bulk diffusion of Hf in Ru by RPBE (remark: the same calculation in r2SCAN missed its lab check) => substitutional hafnium energy relative to the most stable hafnium state there 0.00 eV, energy of substitutional Hf paired with an Ru-site vacancy, relative to the lowest-energy Hf state there 2.35 eV